- bare Al(111), band of the antisymmetric Ru-Al stretch of Al bonded to eight Al and Ru (mixed with the motion of the slab's own bonds; one mode per cell) at the reacting site after the step RuCp2 → Ru(C5H5)* + C5H5*, 1.1 nm² cell: rev-vdW-DF2 (remark: such values missed their lab check in r2SCAN+rVV10; the product may have lower forms; less sure, as it couples to atoms that were held) harmonic frequency 385 cm-1
- hexagonal La2O3 (P-3m1), N on O's site next to Zr on La's site, charge 0, at a 4-fold site of O, C3v symmetry, local vibrational mode: the highest of 2, mainly a stretch of Zr-N: r2SCAN (remark: its lab check passed, but had no case like this) harmonic vibrational frequency 731 cm-1, harmonic LVM frequency (defect nitrogen as ¹⁵N instead of ¹⁴N) 715 cm-1
- clean Ir(111), band of the Mo-Cl stretch of Cl bonded to Mo (one mode per cell) at the reacting site after the step MoO2Cl2 → MoO2Cl* + Cl*, 1.0 nm² cell: rev-vdW-DF2 (remark: such values missed their lab check in r2SCAN+rVV10; the product may have lower forms) harmonic frequency 411 cm-1
- bare β-Si3N4(0001), band of the antisymmetric deformation of CH3 bonded to N (4 modes per cell) at the reacting site after the step SiMe3(NMe2) → SiMe3* + NMe2*, 1.5 nm² cell: rev-vdW-DF2 (remark: such values missed their lab check in r2SCAN+rVV10; the product may have lower forms) intensity-weighted average harmonic wavenumber 1445 cm-1
- Ge, H–Ga complex (H_i–Ga_Ge), at the measured lattice, charge 0, Cs but nearly C3v symmetry, local vibrational mode: the 3rd highest of 3: r2SCAN (remark: less sure, as it changed much with one k-point) harmonic vibrational frequency 318 cm-1
- (101)-oriented alpha-cristobalite SiO2 with 4.9 Q3 Si-OH surface sites per nm², gain peak (mostly the O-H stretch of weakly hydrogen-bonded OH bonded to Si; the 3rd highest in wavenumber of 3 such) in the infrared difference spectrum (after less before, reacting groups only, field normal to the surface, 20 cm-1 line width) of the step Hf-O-H* + ZrCl4 → Hf-O-ZrCl3* + HCl (earlier: HfCl4 binds at O-H and loses Cl as HCl, then H2O replaces the grafted group's Cl with OH, releasing HCl (three times)), 1.6 nm² cell: r2SCAN+rVV10 (remark: such values missed their lab check in r2SCAN+rVV10; the product may have lower forms) harmonic frequency 3634 cm-1
- hydroxylated α-Al2O3(0001) surface with 15.3 bridging OH groups per nm², band of the symmetric Mo-Cl stretch of Cl bonded to Mo (mixed with the motion of the slab's own bonds; skeletal bend at Mo bonded to three Cl and two O; one mode per cell) at the reacting site after the step O-MoCl4* + H2O → O-MoCl3(OH)* + HCl (earlier: MoCl5 binds at O-H and loses Cl as HCl), 1.4 nm² cell: PBEsol (remark: such values missed their lab check in r2SCAN+rVV10; the product may have lower forms; less sure, as it couples to atoms that were held) harmonic frequency 345 cm-1
- aluminum nitride (AlN), N–Sc complex (N_i–Sc_Al), charge 0, Cs symmetry, local vibrational mode: the only one, mainly a stretch of N-N: RPBE at r2SCAN's lattice harmonic vibrational frequency 1267 cm-1